First-principles data

formula	space group	case	method	remark	isotropic part of the ²⁹Si hyperfine tensor [MHz]	anisotropic ²⁹Si hyperfine constant b (A∥ = a + 2b) [MHz]
4H-carborundum	P6₃mc	Cl-N pair (ClC–NC), 4H polytype, charge -1, spin 1/2, on the hexagonal site of C and the hexagonal site of C, about C1 symmetry, nucleus: Si with 4 C at 1.88 to 1.90 Å, 2.68 Å from the atom with the most spin	r²SCAN on HSE06 geometries	the isotropic part lacks core polarization	-16.0	-1.36
beta-trisilicon tetranitride	P6₃/m	C-Mg pair (CSi–MgSi), charge -1, spin 1/2, about C1 symmetry, nucleus: Si with 4 N at 1.68 to 1.75 Å, 3.24 Å from the atom with the most spin	PBEsol on HSE06 geometries	the isotropic part lacks core polarization	10.4	-0.81